First-principles data

At the r2SCAN level, an O atom (bonded to 1 In and 2 Ga; 2.38 Å from the defect) at an O vacancy (charge 0; the missing O was bonded to 3 Ga; nearest metals Ga at 1.5 Å, In at 2.2 Å, Ga at 2.8 Å, Ga at 2.9 Å and Ga at 3.4 Å) in amorphous In-Ga mixed oxide with a molar In-to-Ga ratio of 1:2 (remark: such values missed their lab check; a learned potential made the glass) shows a nuclear quadrupole coupling constant C_Q of ¹⁷O of 5.13 MHz and a η$_{Q}$ of 0.40.

According to r2SCAN on HSE06 geometries, vanadium (V, which isn't a vacancy) on Sn's site in rutile SnO2 (P42/mnm) (charge 0, spin 1/2, about D2h symmetry, nucleus: O with 3 Sn at 2.05 to 2.07 Å, 3.8 Å from the atom with the most spin, mean of 4 alike) has a nuclear quadrupole coupling constant of ¹⁷O of 6.33 MHz and a spin-up minus spin-down electron count in the atom's Voronoi cell of 0.003 electrons.

According to r2SCAN+rVV10, the removal of one surface atom as InBr3(g) on InP(110) slab, initially bare, with Br surface coverage of 4.1 atoms per square nanometre (1.47 nm^2 surface supercell) (remark: not checked against measurements; a rebuilt layer, which a real surface needn't reach; an upper bound) has a removal energy of the most easily removed site found, with surface species providing any ligands of 3.75 eV.

According to transition-state theory with Eckart tunneling on ωB97M-V//ωB97X-D3(BJ), the protonolysis reaction BCl$_{3}$(g) + CH$_{3}$C(O)OH(g) → BCl$_{2}$OC(CH$_{3}$)(O)(g) + HCl(g) (remark: this method missed its lab check on rates; overstated, as the saddle lies below the reactants) has a log10 P$_{rxn}$ (per collision, T = 100 °C, high-pressure limit) of -3.0, a log10 P$_{rxn}$ (per collision, T = 200 °C, high-pressure limit) of -3.5, a log10 P$_{rxn}$ (per collision, T = 300 °C, high-pressure limit) of -3.8 and a log10 P$_{rxn}$ (per collision, T = 400 °C, high-pressure limit) of -4.0.

According to r2SCAN+rVV10, a 4-atom Sb cluster on Si(100)-(2×1), with one H on each dimer atom (lowest form found, unreacted with the surface) (remark: this method missed its lab check; a much lower form may have been missed; the flat form isn't level) has a per-atom atomisation energy of the adsorbed cluster into gas-phase atoms, leaving the clean slab of 2.37 eV.

According to r2SCAN+rVV10, a C atom (bonded to 2 H, C and Al, and to W of the surface; C-C 1.52 Å, C-Al 2.16 Å, C-surface W 2.44 Å) of intact adsorbed AlEt3 on adsorbate-free W(110) (at a coverage of 0.88/nm²) (remark: at best metastable, as a reacted form is lower) has a C-H bond length (min) of 1.10 angstrom, a d$_{max}$(C–H) of 1.12 angstrom and a height h above the top non-H atom of the adsorbate-free slab of 2.5 angstrom.

According to PBEsol on HSE06 geometries, B on Al's site next to Zr on Al's site in wurtzite AlN (P63mc) (charge 0, spin 1/2, about C1 symmetry, nucleus: Zr with 5 N at 2.08 to 2.77 Å, part of the defect and with the most spin) (remark: not checked against measurements) has a quadrupolar coupling constant of ⁹¹Zr of -24.0 MHz.

According to LDA on r2SCAN+rVV10 geometries, a free-standing (001) slab of polar orthorhombic (Pca21) Hf$_{0.5}$Zr$_{0.5}$O$_{2}$ with 6 cation layers (c-axis polar, Hf and Zr planes alternating, (1×2) cell, 2 OH⁻ adsorbed at the positive polar face and 2 H⁺ at the negative polar face, 2 Dy substituted for Hf and 1 O vacancy in each 53 Å² cell, dopants in the first cation layer of the negative polar face) (remark: not checked against measurements; includes a lasting rearrangement of the host; sensitive to the arrangement of H) has a change in vacuum-level discontinuity on dopant incorporation (surface with positive polarization charge minus surface with negative polarization charge) of -0.77 eV.

At the r2SCAN+rVV10 level, cation-anion co-doped m-Hf$_{0.5}$Zr$_{0.5}$O$_{2}$ (P21/c), Y on 6.25% of cation sites, H on 3.12% of anion sites (zero pressure, one Hf$_{15}$Zr$_{15}$Y$_{2}$O$_{62}$H$_{2}$ SQS) shows a Bader charge of Y (average) of 2.22 e, a Bader charge of Hf (average) of 2.72 e, a Bader charge of Zr (average) of 2.68 e, a Bader charge of O (average) of -1.35 e and a Bader charge of H (average) of -0.64 e.

According to harmonic transition-state theory on rev-vdW-DF2, SiH$_{3}$N(CH$_{3}$)$_{2}$* splitting into N(CH$_{3}$)$_{2}$* and SiH$_{3}$* on the (111) facet of C54-TiSi$_{2}$, Si-terminated, with 17.6 Ti per nm² preadsorbed (cell cross-section 1.36 nm^2) (remark: this method missed its lab check on clean surfaces' barriers; the program warned about an electronic state; may be too fast, as any rise to the separated fragments isn't counted) has a log10 of the reaction probability per gas-surface collision at 300 °C of 0.0.

According to LAK on r2SCAN geometries, an O atom (bonded to 2 In and 2 Zn; 3.46 Å from the defect) at interstitial H (charge +1; as a hydroxyl; nearest metals Zn at 2.5 Å, Zn at 2.5 Å, Zn at 2.7 Å, Zn at 2.7 Å and In at 2.8 Å) in amorphous In-Zn mixed oxide with a molar In-to-Zn ratio of 1:2 (remark: such values missed their lab check; a learned potential made the glass) has a nuclear quadrupole coupling constant C_Q of ¹⁷O of 1.67 MHz.

According to HSE06, Fe replacing Ge (FeGe) in argutite (germanium dioxide) (total spin moment of 2 μB in the 0 charge state and 3 μB in the -1 charge state, with a metastable structure in the -1 charge state) (remark: a lower electronic state was found) has an E(0/−1) - E$_{VBM}$ of 1.79 eV and an E$_{CBM}$ - E(0/−1) of 1.98 eV.